DFT results

Crystal & Space group & Case & Functional & Remark & Result \\
\hline
hafnon (hafnium orthosilicate) & - & point defect Zn(Hf) & DD-RSH-CAM & this charge state isn't settled & distance from the Zn atom to its nearest neighbour, O (charge -2) 2.14 Å; displacement of the Zn atom from the lattice site (charge -2) 0.00 Å \\
ferroelectric LN & #161 & point defect Zn(i) & DFT (r2SCAN) & - & distance from the Zn atom to its nearest neighbour, O (charge +1) 1.99 Å \\
rutile stannic oxide & #136 & point defect Zn(i) & DD-RSH-CAM & - & distance from the Zn atom to its nearest neighbour, O (charge +2) 1.89 Å \\
quartz (silicon dioxide) & #154 & point defect Zn(Si) & hybrid DFT (HSE06) & this charge state isn't settled & distance from the Zn atom to its nearest neighbour, O (charge 0) 1.78 Å; displacement of the Zn atom from the lattice site (charge 0) 0.36 Å; distance from the Zn atom to its nearest neighbour, O (charge -1) 1.84 Å; displacement of the Zn atom from the lattice site (charge -1) 0.13 Å; distance from the Zn atom to its nearest neighbour, O (charge -2) 1.90 Å; displacement of the Zn atom from the lattice site (charge -2) 0.19 Å \\
monoclinic zirconium dioxide & #14 & point defect Zn(Zr) & DD-RSH-CAM & this charge state isn't settled & distance from the Zn atom to its nearest neighbour, O (charge +2) 1.97 Å; displacement of the Zn atom from the lattice site (charge +2) 0.82 Å; distance from the Zn atom to its nearest neighbour, O (charge +1) 1.99 Å; displacement of the Zn atom from the lattice site (charge +1) 0.56 Å; distance from the Zn atom to its nearest neighbour, O (charge 0) 2.00 Å; displacement of the Zn atom from the lattice site (charge 0) 0.31 Å \\
rhombohedral PZT 50/50 & #160 & point defect Zn(i) & hybrid DFT (HSE06) & - & distance from the Zn atom to its nearest neighbour, O (charge +2) 2.01 Å; distance from the Zn atom to its nearest neighbour, O (charge +1) 2.01 Å; distance from the Zn atom to its nearest neighbour, O (charge 0) 2.05 Å \\
cubic Y2O3 & Ia-3 & Zn on Y's site, on the 24d site with 6 O neighbours at a mean 2.28 Å & hybrid DFT (HSE06) & this charge state isn't settled & distance from the Zn atom to its nearest neighbour, O (charge +3) 1.94 Å; displacement of the Zn atom from the lattice site (charge +3) 0.71 Å \\
monoclinic tungsten(VI) oxide & #14 & point defect Zn(i) & DD-RSH-CAM & - & distance from the Zn atom to its nearest neighbour, O (charge +2) 2.09 Å; distance from the Zn atom to its nearest neighbour, O (charge +1) 2.11 Å \\
YAG (yttrium aluminum garnet) & #230 & point defect Zn(Al), Wyckoff position 24d, coordinated by 4 O at an average distance of 1.77 Å & hybrid DFT (HSE06) & - & distance from the Zn atom to its nearest neighbour, O (charge +3) 1.78 Å; displacement of the Zn atom from the lattice site (charge +3) 1.41 Å; distance from the Zn atom to its nearest neighbour, O (charge +2) 1.78 Å; displacement of the Zn atom from the lattice site (charge +2) 1.02 Å; distance from the Zn atom to its nearest neighbour, O (charge -1) 1.93 Å; displacement of the Zn atom from the lattice site (charge -1) 0.00 Å \\
A-type lanthana & - & point defect Zn(La) & DFT (r2SCAN) & this charge state isn't settled & distance from the Zn atom to its nearest neighbour, O (charge +2) 1.94 Å; displacement of the Zn atom from the lattice site (charge +2) 0.59 Å \\
anatase TiO2 & I41/amd & interstitial Zn & DD-RSH-CAM & - & distance from the Zn atom to its nearest neighbour, O (charge +2) 1.94 Å; distance from the Zn atom to its nearest neighbour, O (charge +1) 1.95 Å \\
macedonite (PTO) & - & point defect Zn(i) & hybrid DFT (HSE06) & - & distance from the Zn atom to its nearest neighbour, O (charge +2) 1.97 Å; distance from the Zn atom to its nearest neighbour, O (charge +1) 1.97 Å \\
Aurivillius-phase SrBi2Ta2O9 & Cmc21 & Zn on Ta's site & hybrid DFT (HSE06) & this charge state isn't settled & distance from the Zn atom to its nearest neighbour, O (charge +2) 1.94 Å; displacement of the Zn atom from the lattice site (charge +2) 0.33 Å; distance from the Zn atom to its nearest neighbour, O (charge 0) 1.92 Å; displacement of the Zn atom from the lattice site (charge 0) 0.34 Å; distance from the Zn atom to its nearest neighbour, O (charge -3) 1.99 Å; displacement of the Zn atom from the lattice site (charge -3) 0.11 Å \\
rhombohedral yttrium oxyfluoride & #166 & point defect Zn(i) & DD-RSH-CAM & - & distance from the Zn atom to its nearest neighbour, O (charge +2) 1.90 Å; distance from the Zn atom to its nearest neighbour, O (charge 0) 2.41 Å \\
ferroelectric lithium tantalate & #161 & point defect Zn(i) & DD-RSH-CAM & the guest may have taken a host atom's site & distance from the Zn atom to its nearest neighbour, O (charge +2) 2.00 Å; distance from the Zn atom to its nearest neighbour, O (charge +1) 2.01 Å \\
α-gallium(III) oxide & #167 & point defect Zn(Ga) & hybrid DFT (HSE06) & - & distance from the Zn atom to its nearest neighbour, O (charge +1) 1.91 Å; displacement of the Zn atom from the lattice site (charge +1) 0.28 Å; distance from the Zn atom to its nearest neighbour, O (charge 0) 1.96 Å; displacement of the Zn atom from the lattice site (charge 0) 0.02 Å \\